Calculated properties

compound  space group  theory  density of states within about 0.2 eV of the Fermi level [states/eV per atom]
BaLaNi2O6  P4/mmm  r2SCAN  0.347